Calculated properties

Crystal; Symmetry; System; experimental value; Method; Remark; Result
BaB2PbO6; R-3; +3% biaxial strain in the (10-10) plane; -; MACE-MPA-0 (machine-learned potential); -; volume 15 A^3/atom
CuAgBa2; R3m; (11-20)-plane biaxial strain: -1%; -; BEEF-vdW; -; volume 40 A^3/atom
kesterite ZnCu2GeS4; I-4; (110)-plane biaxial strain: -3%; unstrained ZnCu2GeS4 (kesterite, I-4): optical gap 1.85 eV (powder, 298 K, direct-transition Tauc plot, synthesized with 5% sulfur excess, diffuse reflectance); HSE06; -; calculated energy gap 2.1 eV
Pb2Tl2S3; C2/m; -; -; rVV10; -; "hole effective mass (harmonic mean over directions) 0.215 mₑ; arithmetic mean of the Voigt and Reuss shear moduli 13.74 GPa; E_Hill 35.39 GPa; Voigt-Reuss-Hill Poisson ratio ν_VRH 0.288; longitudinal wave speed cL in a polycrystal 2.487 km/s"
AlLuK2O4; P2/m; -; -; PBEsol; -; ΔEf -2.5 eV/atom
Sn2SeS; Cm; -; -; r²SCAN; -; volume 32 A^3/atom
CaAlSi; I41md; -; -; r²SCAN; -; ρ0λ along c 22.95 10⁻¹⁶ Ω m²
HfZrSn2O8; Immm; -; -; r2SCAN+D3(BJ)-ATM; -; static dielectric constant ε0 17
SnZrO4; Cmmm; 2 GPa; -; QSGW; -; calculated energy gap 5.2 eV
KMgZnBO3Br2; R3; -; -; PBEsol+U; -; calculated energy gap 4.2 eV
W2RuCu; Cmmm; -; -; HISS; doubtful; Fermi-surface average of vF 6.741 10⁵ m/s
Cd2Si2AsP3; C2; keeping the Cd2Ge2AsP3 lattice; -; GW (G0W0@HSE06); -; calculated minimum direct band gap 2.206 eV
SnNi2V; Fm-3m; keeping the NbNi2Sn lattice; -; PBEsol; without LO-TO splitting; top zone-centre optical mode 178 cm-1
In5CuBa; P4/mmm; -; -; MACE-MPA-0 (machine-learned potential); -; "arithmetic mean of the Voigt and Reuss shear moduli 18.21 GPa; E_Hill 46.86 GPa; c11 59.40 GPa; c12 26.05 GPa; c13 23.58 GPa; c33 64.09 GPa"
Sn2Cu2Sr; C2/m; uniaxial strain ε = +2% along [001]; -; PBEsol; -; calculated energy gap 0.0 eV
ordered In0.5Ga0.5Sb; P-4m2; +1.8% shear deformation between [110] and [001]; unstrained In0.5Ga0.5Sb (alloy, F-43m): band gap 0.34 eV; PBE0; -; calculated minimum direct band gap 0.837 eV
YHOSe; P2_1/m; (001)-plane biaxial strain: -3%; -; HSE06; -; lowest optical phonon frequency at Γ (imaginary shown as negative) 93.00 cm-1
PtIrLa; Imma; -; -; PBEsol; -; bulk modulus B0 181 GPa
Cd2Zn; C2/m; on the lattice of Au2Zn; -; r²SCAN; -; lowest optical phonon frequency at Γ (imaginary shown as negative) 101.3 cm-1
H3SBr; R3m; uniaxial strain ε = +3% along [1-100]; -; HSE06+D3; -; "calculated minimum direct band gap 5.664 eV; energy difference ΔE with respect to the unstrained lattice 0.824 meV/atom; uniaxial stress (tension positive) 0.576 GPa"
SnMg4Se2Te3; R3m; (0001)-plane biaxial strain: -1%; -; HSE06; -; calculated minimum direct band gap 1.616 eV
Sn2GeSe3; P3m1; -; -; PBEsol; without LO-TO splitting; top zone-centre optical mode 171 cm-1
VRbSe2; I-4m2; -; -; HSE06; -; net spin moment 0.5 μB per atom
Si; C2/m; uniaxial strain ε = +2% along [100]; unstrained Si (phase not stated): band gap 1.12 eV (near room temperature); vdW-DF2; -; calculated energy gap 0.5 eV